| formula | case | method | remark | result |
|---|---|---|---|---|
| reaction Rh(acac)(cod)* → Rh(acac)* + cod* on Rh(100) | acac: acetylacetonate, cod: 1,5-cyclooctadiene | harmonic transition-state theory on RPBE//rev-vdW-DF2 | only an estimate, as no saddle converged | base-10 logarithm of the forward reaction rate constant in s⁻¹ at 200 °C -9.3; base-10 logarithm of the forward reaction rate constant in s⁻¹ at 300 °C -5.2; base-10 logarithm of the forward reaction rate constant in s⁻¹ at 400 °C -2.3; log10 of the backward rate constant in site⁻¹ s⁻¹ at 300 °C and unit coverages -4.2; log10 of the reaction probability per gas-surface collision at 300 °C -24.6 |
| dissociation of adsorbed CH3CH2OH into adsorbed CH3CHOH and H on Mo(110) with 1.7 preadsorbed ethylbenzene molecules per nm² | 1.75 nm² cell, PhEt: ethylbenzene | harmonic transition-state theory on rev-vdW-DF2 | this method missed its lab check on clean surfaces' barriers; the search may have missed a lower arrangement of the layer | base-10 logarithm of the forward reaction rate constant in s⁻¹ at 200 °C 6.4; base-10 logarithm of the forward reaction rate constant in s⁻¹ at 300 °C 7.3; base-10 logarithm of the forward reaction rate constant in s⁻¹ at 400 °C 8.0; log10 of the backward rate constant in site⁻¹ s⁻¹ at 300 °C and unit coverages 3.5 |
| the reaction CH3OH* → CH2OH* + H* on Ru(0001) precovered with 5.9 CO per nm² | 1.02 nm² cell | harmonic transition-state theory on RPBE//rev-vdW-DF2 | - | base-10 logarithm of the forward reaction rate constant in s⁻¹ at 200 °C 2.8; base-10 logarithm of the forward reaction rate constant in s⁻¹ at 300 °C 4.4; base-10 logarithm of the forward reaction rate constant in s⁻¹ at 400 °C 5.6; log10 of the backward rate constant in site⁻¹ s⁻¹ at 300 °C and unit coverages 6.9 |
| CCCH2CH2CH(O)CO(ads) → CCCH2CH2CH(C)O(ads) + O(ads) on the Ir(100) surface | - | harmonic transition-state theory on RPBE//rev-vdW-DF2 | - | base-10 logarithm of the forward reaction rate constant in s⁻¹ at 200 °C -2.5; base-10 logarithm of the forward reaction rate constant in s⁻¹ at 300 °C 0.1; base-10 logarithm of the forward reaction rate constant in s⁻¹ at 400 °C 1.9; log10 of the backward rate constant in site⁻¹ s⁻¹ at 300 °C and unit coverages 1.0 |
| dissociation of adsorbed NiI into adsorbed Ni and I on Al-terminated NiAl(100) | - | harmonic transition-state theory on RPBE//rev-vdW-DF2 | - | base-10 logarithm of the forward reaction rate constant in s⁻¹ at 200 °C 9.3; base-10 logarithm of the forward reaction rate constant in s⁻¹ at 300 °C 9.8; base-10 logarithm of the forward reaction rate constant in s⁻¹ at 400 °C 10.2; log10 of the backward rate constant in site⁻¹ s⁻¹ at 300 °C and unit coverages 10.5 |
| AlBr2I* → AlBr2* + I* on the Al-terminated D0₂₃ ZrAl3(110) surface | - | harmonic transition-state theory on r2SCAN+rVV10//rev-vdW-DF2 | the same calculation in rev-vdW-DF2 missed its lab check on barriers; the saddle is mainly another motion than the bond's breaking | base-10 logarithm of the forward reaction rate constant in s⁻¹ at 200 °C 11.7; base-10 logarithm of the forward reaction rate constant in s⁻¹ at 300 °C 11.8; base-10 logarithm of the forward reaction rate constant in s⁻¹ at 400 °C 11.9; log10 of the backward rate constant in site⁻¹ s⁻¹ at 300 °C and unit coverages 10.3; log10 of the reaction probability per gas-surface collision at 300 °C 0.0 |
| reaction SiH3N(CH3)2* → N(CH3)2* + SiH3* on Si-terminated PtSi(011) (axes b < a < c) precovered with 3.8 CH2CHCH2 per nm² | 1.58 nm² cell | harmonic transition-state theory on r2SCAN+rVV10//rev-vdW-DF2 | the same calculation in rev-vdW-DF2 missed its lab check on clean surfaces' barriers; may be too fast, as any rise to the separated fragments isn't counted | base-10 logarithm of the forward reaction rate constant in s⁻¹ at 200 °C 6.8; base-10 logarithm of the forward reaction rate constant in s⁻¹ at 300 °C 7.3; base-10 logarithm of the forward reaction rate constant in s⁻¹ at 400 °C 7.7 |